First-principles data

Within PBEsol, a (11$\bar{2}$0)-oriented surface of hexagonal RuNbZrC (space group P$\bar{6}$m2) (4.7 Å film) is found to have a surface formation energy of 2.53 J m-2.
Within r²SCAN, a (010)-oriented surface of monoclinic WZnCd$_{2}$O$_{6}$ (space group P2$_{1}$/c) (5.5 Å film) is found to have a surface formation energy of 0.78 J m-2.
Pt substituting for Ru (site 5 of 8) in Ru4IrNi2 (space group P3m1) (12.5% Pt) was studied in HSE06, where its average DOS within approximately ±0.4 eV of the Fermi level equals 0.722 states/eV per atom.
Within PBEsol, rhombohedral Cu$_{2}$NiCo$_{2}$ (space group R$\bar{3}$m) is found to have an average DOS within approximately ±0.2 eV of the Fermi level of 0.868 states/eV per atom, a spin polarization near the Fermi level of -62.30 %, a VRH shear modulus G of 87.00 GPa, a Hill-averaged Young's modulus of 228.3 GPa, a C$_{11}$ of 354.9 GPa and a C$_{12}$ of 152.6 GPa.
A (100)-oriented surface of orthorhombic CrW$_{3}$B$_{4}$ (space group Imm2) (6.1 Å film) was studied in PBEsol, where its surface formation energy equals 4.05 J m-2.
Na2CdSnS4 (space group I-4) was studied in r²SCAN-L (remark: doubtful: it includes the strain energy of another functional's geometry), where its enthalpy of formation equals -0.94 eV/atom.
Se-site Te (next to 3 Ag and 1 In) in trigonal InAgSe$_{2}$ (space group P3m1) (1 in 18) was studied in r²SCAN, where its lattice parameter a equals 4.333 Å, its length of lattice vector c equals 7.063 Å, its average distance from the impurity site to the 4 nearest atoms equals 2.703 Å and its atomic volume change ΔΩ/Ω$_{0}$ equals 1.155 %.
A neutral Se vacancy defect in monoclinic HgAg$_{2}$Se$_{2}$ (space group C2/m) (35-atom cell) was studied in PBEsol, where its calculated largest E$_{g}$ near the Fermi energy equals 0.553 eV and its calculated E$_{gap}$ (HOMO-LUMO) equals 0.553 eV.